r2SCAN meta-GGA predicts that monoclinic HfPd2Au4 [C2/m, No. 12] has an unscreened free-carrier plasma energy ħω_p of 4.42 eV, a minimum unscreened ħω_p over polarizations of 3.75 eV, a solar absorptance at zero transmittance of 43 %, a light transmittance τv of a 10 nm layer of 22 %, a bandwidth of hyperbolic dispersion of 0.00 eV and a ⟨ε2^inter⟩ (800–2500 nm) of 32.
r2SCAN meta-GGA gives hexagonal BaAg3Zn [P63/mmc, No. 194] an unscreened free-carrier plasma energy ħω_p of 4.57 eV, a minimum unscreened ħω_p over polarizations of 4.47 eV, a first (lowest) plasmon energy of 7.52 eV, a −Re(ε)/Im(ε) at a wavelength of 633 nm of 0.57, a solar absorptance at zero transmittance of 34 % and a light transmittance τv of a 10 nm layer of 31 %.
r2SCAN meta-GGA predicts that tetragonal Nb3Ir4Ga [P4/mmm, No. 123] has an unscreened free-carrier plasma energy ħω_p of 6.55 eV, a minimum unscreened ħω_p over polarizations of 5.36 eV, a solar absorptance at zero transmittance of 39 %, a light transmittance τv of a 10 nm layer of 14 %, a bandwidth of hyperbolic dispersion of 0.00 eV and a ⟨ε2^inter⟩ (800–2500 nm) of 21.
r2SCAN meta-GGA gives orthorhombic Ca5YAg6 [Cmmm, No. 65] an unscreened free-carrier plasma energy ħω_p of 5.04 eV, a minimum unscreened ħω_p over polarizations of 4.56 eV, a first (lowest) plasmon energy of 7.16 eV, a −Re(ε)/Im(ε) at a wavelength of 633 nm of 0.54, a solar absorptance at zero transmittance of 31 % and a light transmittance τv of a 10 nm layer of 48 %.
r2SCAN meta-GGA predicts that hexagonal Pd2CuZn3Al3 [P-62m, No. 189] has an unscreened free-carrier plasma energy ħω_p of 5.92 eV, a minimum unscreened ħω_p over polarizations of 5.03 eV, a first (lowest) plasmon energy of 16.13 eV, a −Re(ε)/Im(ε) at a wavelength of 633 nm of 0.49, a solar absorptance at zero transmittance of 31 % and a light transmittance τv of a 10 nm layer of 20 %.
r2SCAN meta-GGA gives tetragonal Fe3Co [P4/nmm, No. 129] an unscreened free-carrier plasma energy ħω_p of 6.28 eV, a minimum unscreened ħω_p over polarizations of 6.12 eV, a first (lowest) plasmon energy of 7.02 eV, a −Re(ε)/Im(ε) at a wavelength of 633 nm of 0.13, a solar absorptance at zero transmittance of 37 % and a light transmittance τv of a 10 nm layer of 25 %.
r2SCAN meta-GGA predicts that orthorhombic Zr2NiRh5 [Pbam, No. 55] has an unscreened free-carrier plasma energy ħω_p of 4.82 eV, a minimum unscreened ħω_p over polarizations of 4.49 eV, a first (lowest) plasmon energy of 9.94 eV, a solar absorptance at zero transmittance of 39 %, a light transmittance τv of a 10 nm layer of 21 % and a bandwidth of hyperbolic dispersion of 0.00 eV.
r2SCAN meta-GGA gives Pt9Sn2Ge [P4/mmm] an unscreened free-carrier plasma energy ħω_p of 2.38 eV, a minimum unscreened ħω_p over polarizations of 2.33 eV, a first (lowest) plasmon energy of 22.67 eV, a solar absorptance at zero transmittance of 43 %, a light transmittance τv of a 10 nm layer of 9 % and a bandwidth of hyperbolic dispersion of 0.00 eV.
r2SCAN meta-GGA gives Zr2Rh3Ge [P63/mmc] an unscreened free-carrier plasma energy ħω_p of 3.46 eV, a minimum unscreened ħω_p over polarizations of 2.75 eV, a first (lowest) plasmon energy of 17.58 eV, a −Re(ε)/Im(ε) at a wavelength of 633 nm of 0.20, a solar absorptance at zero transmittance of 38 % and a light transmittance τv of a 10 nm layer of 17 %.
r2SCAN meta-GGA predicts that Nb2NiB2 [Cmmm] has an unscreened free-carrier plasma energy ħω_p of 3.44 eV, a minimum unscreened ħω_p over polarizations of 3.15 eV, a first (lowest) plasmon energy of 21.45 eV, a solar absorptance at zero transmittance of 45 %, a light transmittance τv of a 10 nm layer of 20 % and a bandwidth of hyperbolic dispersion of 0.00 eV.
r2SCAN+rVV10 predicts that monoclinic PdAuTe4 [C2/m, No. 12] has an unscreened free-carrier plasma energy ħω_p of 5.34 eV, a minimum unscreened ħω_p over polarizations of 3.69 eV, a first (lowest) plasmon energy of 16.85 eV, a −Re(ε)/Im(ε) at a wavelength of 633 nm of 1.3, a solar absorptance at zero transmittance of 23 % and a light transmittance τv of a 10 nm layer of 23 %.
r2SCAN meta-GGA gives trigonal RhIr2 [P-3m1, No. 164] an unscreened free-carrier plasma energy ħω_p of 9.73 eV, a minimum unscreened ħω_p over polarizations of 9.30 eV, a −Re(ε)/Im(ε) at a wavelength of 633 nm of 0.73, a solar absorptance at zero transmittance of 19 %, a light transmittance τv of a 10 nm layer of 9 % and a bandwidth of hyperbolic dispersion of 0.00 eV.
r2SCAN meta-GGA gives monoclinic AuInP2 [C2/m, No. 12] an unscreened free-carrier plasma energy ħω_p of 4.94 eV, a minimum unscreened ħω_p over polarizations of 4.39 eV, a first (lowest) plasmon energy of 14.70 eV, a solar absorptance at zero transmittance of 45 %, a light transmittance τv of a 10 nm layer of 26 % and a bandwidth of hyperbolic dispersion of 0.00 eV.
r2SCAN meta-GGA gives rhombohedral Rh2IrIn4 [R-3m, No. 166] an unscreened free-carrier plasma energy ħω_p of 4.89 eV, a minimum unscreened ħω_p over polarizations of 3.79 eV, a first (lowest) plasmon energy of 12.44 eV, a −Re(ε)/Im(ε) at a wavelength of 633 nm of 0.27, a solar absorptance at zero transmittance of 44 % and a light transmittance τv of a 10 nm layer of 34 %.
r2SCAN meta-GGA predicts that orthorhombic Nb3PdC [Cmcm, No. 63] has an unscreened free-carrier plasma energy ħω_p of 3.27 eV, a minimum unscreened ħω_p over polarizations of 2.85 eV, a first (lowest) plasmon energy of 16.34 eV, a solar absorptance at zero transmittance of 40 %, a light transmittance τv of a 10 nm layer of 18 % and a bandwidth of hyperbolic dispersion of 0.00 eV.
r2SCAN meta-GGA predicts that orthorhombic Y2Al2SnSi [Amm2, No. 38] has an unscreened free-carrier plasma energy ħω_p of 3.98 eV, a minimum unscreened ħω_p over polarizations of 3.11 eV, a first (lowest) plasmon energy of 14.77 eV, a solar absorptance at zero transmittance of 44 %, a light transmittance τv of a 10 nm layer of 19 % and a bandwidth of hyperbolic dispersion of 0.00 eV.